Simulation summary

Crystal; Space group; Case; Theory; Remark; Result
amorphous ternary oxide containing gallium and zinc in a mole ratio of 1 to 2; -; "O atom (of a hydroxyl; neighbours Ga at 1.89 Å (which has 4 O), Zn at 2.03 Å (4 O); H at 0.999 Å; 1.0 Å from the defect) at interstitial H (charge +1; as a hydroxyl; nearest metals Ga at 2.4 Å, Zn at 2.4 Å, Zn at 2.5 Å, Zn at 2.9 Å and Zn at 3.0 Å), 1 eV smearing, energy calibration from the experimental ZnO peak position"; LAK with a full core hole on r2SCAN geometries; "such values missed their lab check; a learned potential made the glass; includes a lasting rearrangement of the glass"; "leading-edge position of the O K-edge XAS at σ_abs = 0.25 Mb 533.52 eV; E_centroid (O K-edge XAS, 528–548 eV) 539.59 eV; O K-edge XANES peak energy (peak 1 of 2) 539.4 eV; O K-edge XAS peak position (peak 2 of 2) 542.1 eV"
aluminum nitride; -; v_{N}–S_{N} complex, charge -1, spin 1/2, about C1 symmetry, nucleus: N with 4 Al at 1.84 to 1.93 Å, 4.37 Å from the atom with the most spin; DFT-HSE06; -; "isotropic part of the nitrogen-14 hyperfine tensor 17.8 MHz; ¹⁴N anisotropic hyperfine constant b (A∥ = a + 2b) 1.55 MHz; C_Q(¹⁴N) -0.43 MHz; quadrupolar asymmetry parameter η_Q 0.51; spin density integrated over the atom's Voronoi cell 0.037 electrons; site-projected net spin of s character (PAW sphere) 0.006 electrons"
added Ir atom in a-GeSe; -; charge state -1, E_F at midgap, averaged over the lowest-energy site of each cell; HSE06 on r2SCAN geometries; "not checked against measurements; a learned potential made the glass"; E_sol (ref. free Ir atom) -7.18 eV
galena (lead sulfide); Fm-3m; point defect Al_{i}; HSE06 + a hydrogenic model with r2SCAN's band mass; "a lower state may be missing; spin-orbit coupling matters here, and is left out; this method missed its lab check"; "trap level E_t − E_v (3+/2+) 0.80 eV; trap depth E_c − E_t (3+/2+) 0.00 eV; trap level E_t − E_v (2+/1+) 0.80 eV; trap depth E_c − E_t (2+/1+) 0.00 eV; trap level E_t − E_v (1+/0) 0.80 eV; trap depth E_c − E_t (1+/0) 0.00 eV"